Computed values

[r2SCAN meta-GGA] RuMg₇Y₃ [P6₃/mmc]: real part of the relative permittivity at 633 nm = -11, imaginary part of the dielectric function at 633 nm = 13
[r2SCAN meta-GGA] Al₄InAg₃Sr₂ [P4̄m2]: real part of the relative permittivity at 633 nm = -7.8, imaginary part of the dielectric function at 633 nm = 18